First-principles data

Formula & Theory & Remark & Density of the insulating layer [g cm⁻³] & Electronic contribution to the insulator's dielectric constant \\
\hline
a-B₀.₇Al₀.₃O₁.₅ in contact with 4H-SiC & r2SCAN & a learned potential made the glass & 1.957 & 2.138 \\
a-Y₀.₉Nb₀.₁O₁.₆ in contact with gallium nitride & r2SCAN & a learned potential made the glass & 4.962 & 3.912 \\
a-Al₀.₆Si₀.₄O₁.₀₃N₀.₄₄ in contact with gallium nitride & r2SCAN & a learned potential made the glass & 2.577 & 2.729 \\
a-B₀.₉Al₀.₁N in contact with gallium nitride & r2SCAN & a learned potential made the glass & 2.084 & 3.630 \\
a-Sm₀.₉Al₀.₁O₁.₀₉N₀.₂₇ in contact with gallium arsenide & r2SCAN & a learned potential made the glass; this method failed its lab check & 6.760 & 4.451 \\
a-Ta₀.₉Si₀.₁O₂.₄₅ in contact with SiGe & r2SCAN & a learned potential made the glass; this method failed its lab check & 6.318 & 3.670 \\
a-Be₀.₉La₀.₁O₁.₀₅ in contact with gallium nitride & r2SCAN & a learned potential made the glass & 3.215 & 2.935 \\
a-Si₀.₈Zr₀.₂O₂ in contact with 1L molybdenum disulfide & r2SCAN & a learned potential made the glass; this method failed its lab check & 2.627 & 2.398 \\